Q: What does HSE12 give for the (001) surface of YAP (yttrium monoaluminate) (10.3 Å slab)?
A: The calculated band gap is 5.53 eV.

Q: What does HSE06 give for the (101) surface of PtNb2 (space group I4/mcm) (10.0 Å slab)?
A: The calculated band gap is 0.00 eV.
As measured, bulk PtNb2 (P42/mnm) has a band gap of 0 eV (a metal, no gap).